Computed values

| compound | space group | case | functional | remark | result |
|---|---|---|---|---|---|
| Ba4Br4Ge | C2/m | neutral antisite Ge on the Br sublattice (Ge_Br) (5-fold site), 27-atom simulation cell | PBE0-1/3 | doubtful | calculated widest gap in the density of states around E_F 1.534 eV; calculated energy separation between the highest filled and lowest empty states 1.534 eV; net μ_spin per cell 3 Bohr magnetons |
| Mn8Si | I4/mmm | (110) surface, 20.8 Å thin film | DFT (PBEsol) | doubtful | surface formation energy 3.3 J m⁻² |
| GeI2 | P-3m1 | sheet, 4 layers | TASK | - | valence band maximum below the vacuum level 5.9 eV |
| AsNaS2 | C2/c | (001) surface, 8.2 Å thin film | rev-vdW-DF2 | - | valence band maximum below the vacuum level 5.1 eV |
| β-zinc molybdate | - | Ge substitutional on O (Ge_O) (2-fold site), 6.25% Ge doping | DFT (PBEsol) | - | calculated energy separation between the highest filled and lowest empty states 0.080 eV |
| AlCuFe | P4/nmm | (100) surface, 4.4 Å thin film | r2SCAN+SOC | - | net magnetic moment μ 1.0 Bohr magnetons per atom |
| Bi2Cs2HgRb2 | R-3m | (11-20) surface, 9.5 Å thin film | DFT (LDA) | - | valence band maximum below the vacuum level 2.9 eV |
| LiMn2Se6Zr | P-3m1 | neutral antisite Se on the Mn sublattice (Se_Mn), 30-atom supercell, referenced to the pure elements | r2SCAN+rVV10 | - | E_f 2.7 eV |
| HfNbO8Ti2 | Pmm2 | P substitutional on O (P_O) (site 8 of 8), 1/16 substitution | BEEF-vdW | - | average DOS within approximately ±0.4 eV of the Fermi level 0.286 states/eV per atom |
| Cl6Cs2NaTi | Fm-3m | (110) surface, 14.6 Å thin film | DFT (r2SCAN) | - | net magnetic moment μ 0.1 Bohr magnetons per atom |
| Pb6S5Te | C2/m | (100) surface, 10.4 Å thin film | DFT (r2SCAN) | - | surface formation energy 0.4 J m⁻² |
| Ir2Rh | P-3m1 | - | TM | - | average DOS within approximately ±0.2 eV of the Fermi level 1.019 states/eV per atom; mean magnitude of the group velocity on the Fermi surface 6.119 10⁵ m/s |